DFT results

amorphous indium gallium zinc oxide with an atomic ratio of In:Ga:Zn = 1:1:2, O atom (bonded to 1 Ga and 3 Zn; 3.00 Å from the defect) at an O vacancy holding one H (charge -1; as H on metal; the missing O was bonded to 1 In, 1 Ga and 2 Zn; nearest metals In at 2.0 Å, Zn at 2.0 Å, Zn at 2.1 Å, Ga at 2.2 Å and Zn at 3.4 Å)
functional: HSE06 on r2SCAN geometries
remark: such values missed their lab check; a learned potential made the glass; metals trap two of the electrons, and in HSE06 such forms are almost never as stable as charge +1
¹⁷O quadrupolar coupling constant C_Q: 3.51 MHz